Computed values

According to r²SCAN+rVV10, the etch step (*O)SiF3 + FNO(g) → *ONO + SiF4(g) (FNO breaking the last Si-O back bond; once the site has reacted with 1 HF) on α-quartz SiO2(0001) with 9.7 geminal silanols per nm² (1.44 nm² cell) has a zero-point correction to the activation barrier (from an intermediate) of -0.01 eV, a change in zero-point energy from the separated reactants to the transition state of 0.05 eV, a ΔZPE_ads (before reaction) of 0.03 eV and a ZPE contribution to the overall reaction energy (reactants and products both separated) of 0.01 eV.